DFT results

| crystal | space group | system | theory | remark | result |
|---|---|---|---|---|---|
| monoclinic hafnium oxide | P21/c | complex of fluorine at an interstitial site and substitutional yttrium on the hafnium site (F_i–Y_Hf), charge -2, atom: Y with 7 O at 2.19 to 2.42 Å and 1 F at 2.43 Å, part of the defect | r2SCAN ΔSCF | such values missed their lab check, which had only other elements | Y 3d XPS chemical shift vs. Y on the Hf site (q = -1) 0.13 eV; initial-state term of ΔEB(Y 3d) (reference: Y on the Hf site, defect charge -1) 0.15 eV; final-state contribution to the Y 3d core-level shift relative to Y on the Hf site in charge state -1 -0.02 eV |
| α-quartz SiO2(0001) with a bare, siloxane-reconstructed surface | - | etch step (*O)2SiF2 + HF(g) → (*O)SiF3 + *OH (HF breaking the Si-O back bond; once the site has reacted with 2 HF), 1.44 nm² cell | HSE06-D3(BJ)//r2SCAN+rVV10 with a ωB97M-V cluster correction | not checked against measurements | adsorption energy of the pre-reaction complex (negative if exothermic) -0.23 eV; energy change on forming the product from the separated reactants -0.26 eV |
| bare (110)-oriented GaSb surface | - | recoil ejection of Ga from the surface, kick along the outward normal to the Ga atom, which has 3 Ga-Sb bonds to the surface and lies 0.77 Å below the highest atom, 1.58 nm² cell at 0 K | HSE06 on r2SCAN geometries | not checked against measurements | single-point removal energy of neutral Ga with no geometry optimization 4.99 eV |
| Ge dangling bond backed by two Si and one Ge near the interface of SiO2 on relaxed Si0.25Ge0.75(001) | - | 0.9 Å into the Si0.25Ge0.75 from interface 1, total charge 0, reaction: Ge-H + H′2 → Ge-H′ + HH′ | HISS + transition-state theory with a kT/h prefactor | one path at one site in one model; the products have a lower arrangement; the same calculation in HSE06 missed its lab check | log10 k_−1 (k_−1 in s⁻¹, reverse step, ZPE-corrected) at 125 °C -17.8; log10 k_−1 (k_−1 in s⁻¹, reverse step, ZPE-corrected) at 400 °C -5.0 |
| antipolar Pbca phase of ZrO2 with 12.5% of the cations replaced by Y, another 6.25% by Ge and 3.12% of the O atoms removed for charge compensation | - | stress-free, one quasi-random Zr26Y4Ge2O62 cell | r2SCAN+rVV10 | - | effective coordination of Y atoms 7.0; average first-shell bond length of Y 2.284 Å; effective coordination of Zr atoms 6.5; average first-shell bond length of Zr 2.140 Å; effective coordination of Ge atoms 4.9; average first-shell bond length of Ge 1.859 Å |
| bixbyite indium oxide | - | complex of a missing indium atom and substitutional gallium on the indium site (v_In–Ga_In), in its lowest form at each charge | hybrid DFT (HSE06) | the supercell may bias an open shell's anisotropy; not checked against measurements | CTL (0/-1) referenced to the valence band edge, cell volume changed hydrostatically by -1.5% 2.147 eV; charge transition level ε(0/-1) relative to the VBM at -2% biaxial strain in the (001) plane, most favorable defect orientation 1.971 eV; charge transition level ε(0/-1) relative to the VBM at +2% biaxial strain in the (001) plane, most favorable defect orientation 2.141 eV; CTL (0/-1) from the valence band edge at -1% strain, [110] uniaxial loading, most favourable orientation 2.139 eV; CTL (0/-1) from the valence band edge at +1% strain, [110] uniaxial loading, most favourable orientation 2.205 eV |
| amorphous InGaZnO4 | - | In atom (bonded to 5 O; 3.69 Å from the defect) at an O vacancy with one H 4.0 Å away (charge -1; as H on metal; the missing O was bonded to 1 In, 1 Ga and 1 Zn; the metals nearest to the vacant site are Ga at 1.4 Å, In at 1.7 Å, Zn at 2.2 Å, Zn at 3.3 Å and In at 3.5 Å) | DFT (r2SCAN) | not checked against measurements; a learned potential made the glass; metals trap two of the electrons, and in HSE06 such forms are almost never as stable as charge +1; without the cell's charged background, about 0.2 eV higher per unit of positive charge; with the core hole its sign may differ | initial-state In 1s binding energy relative to the average for indium in the defect-free film -0.21 eV; defect-induced initial-state shift in the In 1s binding energy of the same atom -0.11 eV |
| Pd atom dissolved interstitially in amorphous WSi2 | - | relaxed from the largest voids, mean over sites | DFT (r2SCAN) | a learned potential made the glass | QB(Pd), relaxed site -0.82 e; Pd Bader volume at the local minimum 17.0 Å^3; magnetic moment of Pd at its equilibrium site 0 μB; separation of the palladium atom from its closest neighbor in the relaxed state 2.36 Å |
| shorted FeCAP made of (001)-oriented Pca21 Hf0.5Zr0.5O2 and W(110) electrodes | - | 8 cation planes thick, ordered alloy, bcc W strained to fit the film, abrupt single-domain model, polarization counted from cubic fluorite, with 1/6 O removed for each outermost cation at its top interface, polarized toward the top interface | PBEsol on r2SCAN+rVV10 geometries | not checked against measurements | out-of-plane internal field E_int in the film (positive if parallel to the polarization) 1.7 MV/cm |
| clean β-Si3N4(0001) surface | - | F atom (in F2S; bonded to S; F-S 1.54 Å) of reacted SF6 (split into F2S (on N) and 4 × F (on Si)), coverage 0.67 per nm² | PBEsol ΔSCF on r2SCAN+rVV10 geometries | not checked against measurements; the surface is metastable, as it has a lower form; other products may be lower | F 1s binding energy shift relative to F bonded to S in gas-phase SF6 -1.26 eV |
| Sc-doped m-Hf0.75Zr0.25O2 (P21/c), 6.25 cat% Sc, with 1.56% compensating O vacancies | - | stress-free, one quasi-random Hf23Zr7Sc2O63 cell | HSE06 on r2SCAN+rVV10 geometries | not checked against measurements | offset of the highest occupied level from that of the polar Pca2_1 phase, aligned at the anions 0.02 eV; CBM relative to the polar Pca21 phase's CBM, anion-aligned 0.07 eV |
| zinc-blende silicon carbide | - | substitutional silver on the silicon site (Ag_Si), net spin 2 μB at charge -1 and 1 μB at charge -2 | DD-r2SCAN | the spin is unsure; such barriers missed their lab check, and real ones can be far lower | Marcus activation energy for electron capture by the defect in charge state -1 0.01 eV |
| AlHCl* → AlCl* + H* on Al/Ru-terminated RuAl(110) | - | - | harmonic transition-state theory on RPBE//rev-vdW-DF2 | - | log10 of the rate constant of the forward reaction in s⁻¹ at 200 °C 12.0; log10 of the rate constant of the forward reaction in s⁻¹ at 300 °C 12.2; log10 of the rate constant of the forward reaction in s⁻¹ at 400 °C 12.4 |
| Ag atom occupying an Ni site in amorphous Ni50Ta50 | - | mean over sites | DFT (r2SCAN) | a learned potential made the glass | QTAIM charge of Ag -0.78 e; Bader region volume of the Ag atom 16.9 Å^3; local moment on the Ag atom 0 μB; NN distance around Ag 2.46 Å |
| Sc-doped InGaZnO4 (R3m, 6.25% of Zn sites, 7.7×10²⁰ cm⁻³) | - | crystal with Ga and Zn in separate layers, periodic array of neutral dopants, at the undoped r2SCAN lattice, no spin-orbit coupling | TASK on r2SCAN geometries | not checked against measurements | electron–dopant scattering potential (rms matrix element × cell volume) for states 0.60 Å⁻¹ apart and 1.09 eV from the band edge 16 eV Å³ |
| reaction of SiF3OCH3 with CH3OH to form SiF2(OCH3)2 and HF in the gas phase | - | - | ωB97M-V//ωB97X-D3(BJ) | - | Eckart-barrier tunneling enhancement factor at the highest saddle point at 100 °C 1.4; Eckart-barrier tunneling enhancement factor at the highest saddle point at 200 °C 1.2; Eckart-barrier tunneling enhancement factor at the highest saddle point at 300 °C 1.1; Eckart-barrier tunneling enhancement factor at the highest saddle point at 400 °C 1.1 |
| Si(111), with one H on each top Si atom | - | Ta atom (bonded to 5 F and H) of intact adsorbed TaF5, coverage 0.87 per nm² | r2SCAN+rVV10 | - | shortest Ta–F bond length 1.84 Å; d_max(Ta–F) 1.88 Å; bonded Ta–H distance 2.11 Å; vertical distance above the highest heavy atom of the adsorbate-free surface 3.5 Å |
| Ir(111), with a quarter layer of O in fcc hollows (2×2) | - | Cl atom (bonded to Mo; Cl-Mo 2.29 Å) of intact adsorbed MoCl5, coverage 0.98 per nm² | RPBE ΔSCF on r2SCAN+rVV10 geometries | its lab check passed, but had no case like this; may be in another magnetic state; at best metastable, as a reacted form is lower; a bond of the surface opens | binding energy of the Cl 2p3/2 photoemission line (zero at the Fermi level, calibrated using one measured line) 197.33 eV |
| amorphous In-Ga-Zn oxide (In:Ga:Zn = 4:1:1) | - | In atom (bonded to 5 O; 3.31 Å from the defect) at an O vacancy with one H 2.6 Å away (charge -1; as H on metal; the missing O was bonded to 3 In and 1 Zn; the metals nearest to the vacant site are Ga at 1.7 Å, In at 1.7 Å, In at 2.5 Å, In at 2.9 Å and Zn at 3.2 Å) | LAK on r2SCAN geometries | such values missed their lab check, which had only other elements; a learned potential made the glass; metals trap two of the electrons, and in HSE06 such forms are almost never as stable as charge +1; the sign means little, as η is near 1 | ¹¹⁵In nuclear quadrupole coupling constant (C_Q) -67 MHz |
| Sn at the coincidence interface between Ru(0001) and bcc Ta(110) | - | one solute atom per 0.76 nm², matched at 6:5 surface cells, rotated by 19.5°, Ta strained by 0.2% and -1.8% | DFT (r2SCAN) | not checked against measurements; an idealized interface, with no sites tried inside the Ta | solute binding energy at the most stable site relative to a substitutional site in bulk Ru, negative if bound -0.41 eV |
| amorphous InGaO_x (In/Ga = 1/2) | - | metal with the most spin at an O vacancy holding one H (charge 0; with one electron trapped on metals) | DFT (r2SCAN) | not checked against measurements; a learned potential made the glass; this method's Ga and In couplings were 30 to 70% too small in two measured radicals; the isotropic part lacks core polarization; such forms are almost never the stable ones; some sites may ionize in a larger cell; some sites have a separate and much higher structure than the next lower charge's | mean isotropic ⁶⁹Ga hyperfine coupling constant over 14 sites where that is Ga 2445 MHz; isotropic ⁶⁹Ga hyperfine coupling, lowest of 14 sites where that is Ga 1412 MHz; most positive signed A_iso of ⁶⁹Ga among 14 sites where that is Ga 3750 MHz; 1σ of the ⁶⁹Ga Fermi-contact hyperfine coupling across 14 sites where that is Ga 779 MHz |
| wurtzite CdS, space group P6₃mc (No. 186), doped with Ga at 1.39% of the Cd sites (2.8×10^20 cm^-3) | - | periodic array of neutral dopants, at the undoped r2SCAN+rVV10 lattice, no spin-orbit coupling | TASK on r2SCAN geometries | not checked against measurements | energy of the lowest VBM-derived level in the doped crystal relative to the undoped VBM -0.262 eV; spectral weight w of the lowest-lying state split from the VB edge 8 %; doping-induced shift of the second-lowest sublevel of the split valence band edge -0.003 eV; spectral weight (SW) of the second lowest of the levels split from the top of the valence band 90 % |
| Mg3CdTe4 | P-43m | Nb on Mg's site, an ordered alloy, with the pure elements as reservoirs | r2SCAN+rVV10 with HSE06 band edges | not checked against measurements | defect formation energy at mid-gap 2.90 eV; stable charge state q at midgap EF 1 e |
| ordered Hf0.5Zr0.5O2 | Pc | complex of substitutional yttrium on the zirconium site and substitutional carbon on the oxygen site (Y_Zr–C_O), polar orthorhombic phase, Hf and Zr in alternate (001) planes, charge 0, spin 1/2, on the O site with 2 Hf and 1 Zr at a mean 2.11 Å, about C1 symmetry, nucleus: Zr with 7 O at 2.00 to 2.27 Å and 1 C at 2.73 Å, 2.73 Å from the atom with the most spin | DD-PBE0 on HSE06 geometries | this charge is never the stable one; the isotropic part is numerically unsure by about 3 MHz; the isotropic part lacks core polarization | isotropic component of the ⁹¹Zr hyperfine tensor 4.79 MHz |
| unfunctionalized AlN(10-10) | - | ordered monolayer of the phosphonic acid C11H25O3P (R-PO(OH)2 → RPO3H* + H*, R = undecyl, H* on a surface anion), 2.59 molecules per nm², 2 per cell | BEEF-vdW on rev-vdW-DF2 geometries | not checked against measurements; protons moved, so the layer isn't quite the equation's product | ΔE_rxn per molecule (vs uncoated surface + gas, negative if favourable) -6.77 eV |
| hexagonal lanthanum oxide | P-3m1 | complex of substitutional strontium on the lanthanum site and substitutional silicon on the lanthanum site (Sr_La–Si_La), charge +1, spin 1/2, about C1 symmetry, nucleus: O with 4 La at 2.37 to 2.45 Å, 2.88 Å from the atom with the most spin | PBEsol on HSE06 geometries | a lower, rearranged state exists | ¹⁷O A_iso -4.13 MHz; axial component of the ¹⁷O hyperfine tensor, (A∥ − A_iso)/2 -11.5 MHz; nuclear quadrupole coupling constant of ¹⁷O -1.49 MHz; integrated spin magnetization in the atom's Voronoi volume 0.074 electrons |
| Al(C2H5)2Cl adsorbed on Al-terminated theta-CuAl2(001) | - | - | optB88-vdW//rev-vdW-DF2 | the same calculation in rev-vdW-DF2 missed its lab check on binding energies | Gibbs free energy change on adsorption (harmonic) at 200 °C and 10 Pa -0.27 eV; Gibbs free energy change on adsorption (harmonic) at 300 °C and 10 Pa -0.01 eV; Gibbs free energy change on adsorption (harmonic) at 400 °C and 10 Pa 0.25 eV |
| aqueous conversion of [Co(C6H8N3O2)(H2O)3]⁺ (octahedral, quartet, ligand bound by 1 amine N, 1 carboxyl O and 1 ring N, protonated at ring N) to [Co(C6H8N3O2)(H2O)4]⁺ (octahedral, quartet, ligand bound by 1 amine N and 1 ring N, protonated at ring N) | - | balanced by liquid water; ligand, in any protonation state: L-histidinate | LC-ωPBE-D3(BJ)/SMD//B3LYP-D4 with no outer waters | not checked against measurements | standard-state Gibbs free energy change (25 °C) 24.7 kJ/mol |
| Mo | Im-3m | adsorbed atomic S on the (110) surface, unreconstructed, with the step along [1-11], on the vicinal (5 4 -1) surface with terraces 11.5 Å wide, one S per 8.1 Å of step, with S at the step, bonded to 2 Mo of the step's edge and 1 Mo of the terrace | DFT-PBEsol | - | Δz above the unrelaxed step-edge atoms 1.60 Å; signed horizontal distance from the ideal, unrelaxed step edge (downhill positive) -0.90 Å; shortest sulfur-molybdenum distance 2.41 Å |
| Ru(0001), with a quarter layer of O in hcp hollows (2×2) | - | band of the Ru-O stretch of O bonded to Ru and W (one mode per cell) at the reacting site after the step WF6 → WF5* + F*, 1.0 nm² cell | r2SCAN+rVV10 | the product may have lower forms | mean bond length ⟨r⟩ of the stretching bonds 2.044 Å; longitudinal interatomic force constant (Cartesian IFC) of the bond 4.4 eV/Å²; contrib. of named motion to band 78 % |
| initially bare rutile TiO2(110), after replacing 0.9 O per nm² by S | - | 1.15 nm² cell | rev-vdW-DF2//r2SCAN+rVV10 | sensitive to the slab's thickness | change in vacuum level on surface modification, aligned to the potential in the slab interior 0.10 eV |
| alpha-germanium | - | oxygen at an interstitial site (O_i), in the lowest form on its migration path | DFT-PBEsol | the same calculation in r2SCAN missed its lab check | relaxation volume ΔV_rel of the 0 charge state 13.2 Å^3 |